Calculated properties

Within r2SCAN+rVV10, rhombohedral MgCN2(11-20)/orthorhombic GeS(100) is found to have a work of separation W_sep of 0.367 J m-2, a minimum distance across the interface d_min of 2.91 Å and an interfacial dipole of 0.178 eV.
Fm-3m KCl(100) on Cmcm YBO3(100) was studied in r2SCAN+rVV10, where its work of separation W_sep equals 0.661 J m-2, its minimum distance across the interface d_min equals 2.70 Å and its interfacial dipole equals -0.576 eV.
Within r2SCAN+rVV10, P21/c SrBiO3(010) on Pn-3m Cu2O(110) is found to have a minimum distance across the interface d_min of 1.78 Å.
Within HSE06 with spin–orbit coupling, the InxAl1−xAs (x = 0.4375)/InxAl1−xP (x = 0.4375) heterojunction (substrate: In0.1875Al0.8125As(001)) is found to have a band offset CBM(In0.4375Al0.5625P) − CBM(In0.4375Al0.5625As) of -0.116 eV, a band offset VBM(In0.4375Al0.5625As) − VBM(In0.4375Al0.5625P) of 0.483 eV, a calculated bandgap of In0.4375Al0.5625As of 1.64 eV and a calculated bandgap of In0.4375Al0.5625P of 2.00 eV.
Within r2SCAN+rVV10, tetragonal Ca2ZnN2(001)/cubic BN(110), lattice match 2 is found to have a work of separation W_sep of 0.613 J m-2, a minimum distance across the interface d_min of 2.77 Å and an interfacial dipole of -1.80 eV.
cubic Al(100)/orthorhombic FeP2(101) was studied in r2SCAN+rVV10, where its minimum distance across the interface d_min equals 2.36 Å and its interfacial dipole equals -0.231 eV.
P42/mnm SnO2(100) on P-3m1 Mg3Sb2(10-11) was studied in r2SCAN+rVV10 with HSE06 band edges, where its band offset VBM(SnO2) − VBM(Mg3Sb2) equals -3.69 eV and its band offset CBM(SnO2) − CBM(Mg3Sb2) equals -1.35 eV.
Within r2SCAN+rVV10, orthorhombic ScSi(010)/hexagonal Hf(0001), lattice match 2 is found to have a work of separation W_sep of 2.64 J m-2, a minimum distance across the interface d_min of 2.85 Å and a ΔΦ (ScSi relative to Hf) of -1.90 eV.